{"compound": "elementary step CH3C(C)C(C)CH2* + O* → CH3C(C)C(C)CH* + OH* on Ru(10-11)", "method": "r2SCAN+rVV10//rev-vdW-DF2", "remark": "the same calculation in rev-vdW-DF2 missed its lab check", "activation barrier from the separately adsorbed reactants [eV]": 1.84}
{"compound": "MoF6* + H* → MoF5* + HF* over Mo(110) at an H precoverage of 5.3 per nm²", "system": "1.12 nm² cell", "method": "RPBE//rev-vdW-DF2", "remark": "only an estimate, as no saddle converged; further bonds break past the saddle", "activation barrier from the separately adsorbed reactants [eV]": 0.84}